Ge0.09Sb0.05Te0.86 glass by r2SCAN+rVV10 (remark: a learned potential made the glass) → dens. 5.671 g/cm³, elastic modulus 20.7 GPa, average coordination number 2.42, bond length (mean) 2.792 angstrom, formation energy E_f 0.0863 eV atom⁻¹
B0.64Si0.23Mg0.13O1.55 glass by r²SCAN (remark: a learned potential made the glass) → static relative permittivity 4.11
Sb–Se glass (60 at.% Sb and 40 at.% Se) by r2SCAN with HSE06's shift (remark: a learned potential made the glass; this method failed a lab check: Tauc gap, between like materials) → theoretical Tauc band gap 0.397 eV
Ti0.91Si0.09O2 glass by r2SCAN with HSE06's shift (remark: a learned potential made the glass) → theoretical Tauc band gap 4.03 eV, real part of the refractive index at 633 nm 2.364
Ge0.31Si0.27B0.23P0.19O1.98 glass by r2SCAN with HSE06's shift (remark: a learned potential made the glass) → theoretical Tauc band gap 5.87 eV, real part of the refractive index at 633 nm 1.546
Ta0.72Al0.28O2.22 glass by r2SCAN with HSE06's shift (remark: a learned potential made the glass) → theoretical Tauc band gap 4.82 eV, real part of the refractive index at 633 nm 1.960
In0.65Hf0.24Zr0.11O1.675 glass by r²SCAN (remark: a learned potential made the glass) → static relative permittivity 17.4
Sb0.18Se0.82 glass by r2SCAN+rVV10 (remark: a learned potential made the glass) → dens. 4.658 g/cm³, elastic modulus 15.2 GPa, bond length (mean) 2.503 angstrom, formation energy E_f -0.0138 eV atom⁻¹
Al0.34Hf0.26Ti0.26Sc0.14O1.76 glass by r²SCAN (remark: a learned potential made the glass) → static relative permittivity 17.5
Zn0.51Ga0.49O1.245 glass by r²SCAN (remark: a learned potential made the glass) → static relative permittivity 12.4
Si0.62Mg0.29P0.09O1.755 glass by r²SCAN (remark: a learned potential made the glass) → static relative permittivity 5.38
Ge0.29Sb0.05Se0.66 glass by r2SCAN with HSE06's shift (remark: a learned potential made the glass; this method failed a lab check: Tauc gap, between like materials) → theoretical Tauc band gap 1.59 eV
La0.7Ta0.3O1.8 glass by r²SCAN (remark: a learned potential made the glass) → static relative permittivity 23.8
amorphous Al48Y39Hf13 oxide by r2SCAN+rVV10 (remark: a learned potential made the glass) → dens. 5.087 g/cm³, elastic modulus 139 GPa, average cation CN 5.60, bond length (mean) 2.087 angstrom, formation energy E_f -3.56 eV atom⁻¹
amorphous In69Zn19Ga12 oxide by r2SCAN with HSE06's shift (remark: a learned potential made the glass) → real part of the refractive index at 633 nm 2.135
Si-N-H-C glass (22 at.% N, 8 at.% H and 7 at.% C, balance Si, density 2.537 g/cm³) by r²SCAN (remark: a learned potential made the glass) → static relative permittivity 13.2